Computed values

Within PET-OMat-S+D3(BJ) (machine-learned potential), ordered CaSe0.8Te0.2 (I4/m) is found to have a lowest optical-branch frequency at the BZ center (negative for an imaginary mode) of 73.95 1/cm, a mean phonon thermal conductivity κ_ph at a temperature of 300 K of 7.963 W m-1 K-1, a κ_L perpendicular to c at 300 K of 7.206 W m-1 K-1, a c-axis lattice thermal conductivity at 300 K of 9.479 W m-1 K-1 and an average κ_L at 300 K (isotopically pure) of 8.333 W m-1 K-1.
W2CuPd3 (Pmm2) (on the lattice of W2PtPd3) was studied in PET-MAD-S 1.6 (machine-learned potential), where its lowest optical-branch frequency at the BZ center (negative for an imaginary mode) equals 58.56 1/cm.
Within HSE06, Co6Zn3Si2Ge (Cmmm) (+2% biaxial strain in the (001) plane) is found to have a lowest optical-branch frequency at the BZ center (negative for an imaginary mode) of 131.5 1/cm.
Within PET-MAD-S 1.6 (machine-learned potential), CaLa2Ga (P4mm) is found to have a lowest optical-branch frequency at the BZ center (negative for an imaginary mode) of 60.77 1/cm.